Simulation summary

Q: What does B2GP-PLYP-D3(BJ)//ωB97X-D3(BJ) give for the gas-phase EI fragmentation WOF₄(AsH₃) + e⁻ → [WF₄(AsH₃)]⁺ + O + 2e⁻ (remark: not checked against measurements)?
A: The thermodynamic threshold (T = 0 K) is 15.04 eV.

Task: estimate the B2GP-PLYP-D3(BJ)//ωB97X-D3(BJ) result for dissociative electron attachment to gas-phase Ni(CO)₂(PH₃) producing Ni(CO)₂⁻ and PH₃ (remark: not checked against measurements; the double hybrid and the other functionals disagree; spin-contaminated).
Answer: thermodynamic threshold (T = 0 K) 2.77 eV

Task: estimate the r²SCAN-D4//ωB97X-D3(BJ) result for the gas-phase ion-pair formation e⁻ + MoCl2(NMe2) → MoCl2⁻ + NMe2⁺ + e⁻ (remark: not checked against measurements; a ground state's spin is unsure; the ion is taken intact, though it has a lower isomer).
Answer: thermodynamic threshold (T = 0 K) 9.56 eV

Task: estimate the CCSD(T)//ωB97X-D3(BJ) result for the gas-phase dissociative electron attachment e⁻ + V(O)H → VH⁻ + O (remark: not checked against measurements; some of this molecule's thresholds have a large triples correction).
Answer: thermodynamic threshold (T = 0 K) 5.96 eV

Q: What does r²SCAN-D4//ωB97X-D3(BJ) give for the gas-phase EI fragmentation LaOCl + e⁻ → [LaO]⁺ + Cl + 2e⁻ (remark: not checked against measurements)?
A: The thermodynamic threshold (T = 0 K) is 10.20 eV.

Q: What does PBE0-D3(BJ)//ωB97X-D3(BJ) give for the gas-phase dissociative electron attachment e⁻ + WO2(NMe2) → WO(NMe2)⁻ + O (remark: not checked against measurements; a ground state's spin is unsure)?
A: The thermodynamic threshold (T = 0 K) is 6.37 eV.

Task: estimate the B2GP-PLYP-D3(BJ)//ωB97X-D3(BJ) result for H⁻ formation from gaseous AlH(OH₂) by electron-induced ion-pair dissociation, leaving Al(OH₂)⁺ (remark: not checked against measurements; a structure keeps a stray imaginary mode).
Answer: thermodynamic threshold (T = 0 K) 7.51 eV

Q: What does B2GP-PLYP-D3(BJ)//ωB97X-D3(BJ) give for the gas-phase dissociative electron attachment e⁻ + MgMeCl → MgCl⁻ + CH3 (remark: not checked against measurements)?
A: The thermodynamic threshold (T = 0 K) is 1.16 eV.

Task: estimate the PBE0-D3(BJ)//ωB97X-D3(BJ) result for the gas-phase dissociative ionization e⁻ + ZnEt2(py) → ZnEt2⁺ + pyridine + 2 e⁻ (py: pyridine) (remark: not checked against measurements).
Answer: thermodynamic threshold (T = 0 K) 8.32 eV

Task: estimate the B2GP-PLYP-D3(BJ)//ωB97X-D3(BJ) result for the gas-phase EI fragmentation RuOI₂ + e⁻ → [RuOI]⁺ + I + 2e⁻ (remark: not checked against measurements; a ground state's spin is unsure).
Answer: thermodynamic threshold (T = 0 K) 11.61 eV

Q: What does CCSD(T)//ωB97X-D3(BJ) give for the gas-phase dissociative ionization e⁻ + BH(NMe2)2 → BH(NMe2) + NMe2⁺ + 2 e⁻ (remark: not checked against measurements; a ground state's spin is unsure; the ion is taken intact, though it has a lower isomer)?
A: The thermodynamic threshold (T = 0 K) is 13.76 eV.

Q: What does r²SCAN-D4//ωB97X-D3(BJ) give for the gas-phase dissociative ionization e⁻ + BBr3(PMe3) → BBr3 + PMe3⁺ + 2 e⁻ (remark: not checked against measurements)?
A: The thermodynamic threshold (T = 0 K) is 9.06 eV.

Q: What does ωB97M-V//ωB97X-D3(BJ) give for the gas-phase EI fragmentation BH₃(CO) + e⁻ → [BH₂(CO)]⁺ + H + 2e⁻ (remark: not checked against measurements)?
A: The thermodynamic threshold (T = 0 K) is 11.89 eV.

Q: What does CCSD(T)//ωB97X-D3(BJ) give for the gas-phase dissociative ionization e⁻ + SnCl(OEt) → Sn(OEt)⁺ + Cl + 2 e⁻ (remark: not checked against measurements)?
A: The thermodynamic threshold (T = 0 K) is 10.52 eV.

Task: estimate the ωB97M-V//ωB97X-D3(BJ) result for the gas-phase EI fragmentation IrF₃Cl + e⁻ → [IrF₃]⁺ + Cl + 2e⁻ (remark: not checked against measurements; includes a large, rough spin-orbit shift; a ground state's spin is unsure).
Answer: thermodynamic threshold (T = 0 K) 13.62 eV

Q: What does ωB97M-V//ωB97X-D3(BJ) give for the gas-phase dissociative electron attachment e⁻ + ZnMe(dmp) → Zn(dmp) + CH3⁻ (dmp: 3-dimethylaminopropyl) (remark: not checked against measurements)?
A: The thermodynamic threshold (T = 0 K) is 3.17 eV.

Task: estimate the r²SCAN-D4//ωB97X-D3(BJ) result for TaS⁻ formation by electron attachment to gas-phase TaS₂ with loss of a neutral sulfur atom (remark: not checked against measurements).
Answer: thermodynamic threshold (T = 0 K) 4.35 eV

Q: What does ωB97M-V//ωB97X-D3(BJ) give for the gas-phase dissociative electron attachment e⁻ + GaH(OtBu) → Ga(OtBu) + H⁻ (remark: not checked against measurements)?
A: The thermodynamic threshold (T = 0 K) is 0.24 eV.

Q: What does PBE0-D3(BJ)//ωB97X-D3(BJ) give for the gas-phase ion-pair formation e⁻ + Ni(acac)2 → Ni(acac)⁺ + acac⁻ + e⁻ (acac: acetylacetonato) (remark: not checked against measurements; a ground state's spin is unsure)?
A: The thermodynamic threshold (T = 0 K) is 8.19 eV.

Task: estimate the r²SCAN-D4//ωB97X-D3(BJ) result for the electron-induced dipolar dissociation of gaseous Sn(OAc)₂ into Sn(OAc)⁺ and OAc⁻ (remark: not checked against measurements).
Answer: thermodynamic threshold (T = 0 K) 7.71 eV

Q: What does ωB97M-V//ωB97X-D3(BJ) give for the gas-phase dissociative ionization e⁻ + SiH3(OMe) → SiH2(OMe) + H⁺ + 2 e⁻ (remark: not checked against measurements)?
A: The thermodynamic threshold (T = 0 K) is 17.39 eV.

Task: estimate the ωB97M-V//ωB97X-D3(BJ) result for the gas-phase dissociative ionization e⁻ + SiH2(CO) → SiH2⁺ + CO + 2 e⁻ (remark: not checked against measurements).
Answer: thermodynamic threshold (T = 0 K) 9.99 eV

Task: estimate the B2GP-PLYP-D3(BJ)//ωB97X-D3(BJ) result for the gas-phase dissociative electron attachment e⁻ + Ru(allyl)Cl(CO) → RuCl(CO) + allyl⁻ (remark: not checked against measurements; a ground state's spin is unsure).
Answer: thermodynamic threshold (T = 0 K) 3.21 eV

Q: What does ωB97M-V//ωB97X-D3(BJ) give for the Ru(CO)₄ + I⁻ channel of DEA to gaseous RuI(CO)₄ (remark: not checked against measurements)?
A: The thermodynamic threshold (T = 0 K) is -0.98 eV.

Q: What does B2GP-PLYP-D3(BJ)//ωB97X-D3(BJ) give for the gas-phase dissociative ionization e⁻ + SeH(tBu) → Se(tBu) + H⁺ + 2 e⁻ (remark: not checked against measurements)?
A: The thermodynamic threshold (T = 0 K) is 16.71 eV.

Q: What does r²SCAN-D4//ωB97X-D3(BJ) give for the gas-phase dissociative electron attachment e⁻ + SbH2(NMe2) → SbH2 + NMe2⁻ (remark: not checked against measurements)?
A: The thermodynamic threshold (T = 0 K) is 1.39 eV.

Task: estimate the CCSD(T)//ωB97X-D3(BJ) result for the gas-phase dissociative ionization e⁻ + ScH(OMe)2 → Sc(OMe)2 + H⁺ + 2 e⁻ (remark: not checked against measurements).
Answer: thermodynamic threshold (T = 0 K) 16.70 eV

Task: estimate the r²SCAN-D4//ωB97X-D3(BJ) result for the gas-phase dissociative electron attachment e⁻ + TiCl2(NEtMe) → TiCl2 + NEtMe⁻ (remark: not checked against measurements).
Answer: thermodynamic threshold (T = 0 K) 2.96 eV

Task: estimate the r²SCAN-D4//ωB97X-D3(BJ) result for the gas-phase dissociative ionization e⁻ + MoO2Cl2(py) → MoO2Cl2 + pyridine⁺ + 2 e⁻ (py: pyridine) (remark: not checked against measurements).
Answer: thermodynamic threshold (T = 0 K) 9.60 eV

Task: estimate the r²SCAN-D4//ωB97X-D3(BJ) result for the gas-phase dissociative electron attachment e⁻ + InH2(OSiMe3) → InH2⁻ + OSiMe3 (remark: not checked against measurements).
Answer: thermodynamic threshold (T = 0 K) 2.60 eV

Q: What does B2GP-PLYP-D3(BJ)//ωB97X-D3(BJ) give for the gas-phase dissociative electron attachment e⁻ + Sn(vinyl)2 → Sn(vinyl)⁻ + C2H3 (remark: not checked against measurements)?
A: The thermodynamic threshold (T = 0 K) is 1.84 eV.

Task: estimate the B2GP-PLYP-D3(BJ)//ωB97X-D3(BJ) result for the gas-phase ion-pair formation e⁻ + BCl2(StBu) → BCl(StBu)⁺ + Cl⁻ + e⁻ (remark: not checked against measurements).
Answer: thermodynamic threshold (T = 0 K) 7.77 eV